DFT results

Q: What does r2SCAN give for CuAu-ordered GaInSb2 (P-4m2)?
A: The mixing energy relative to GaSb and InSb in the F-43m structure is 18.87 meV/atom.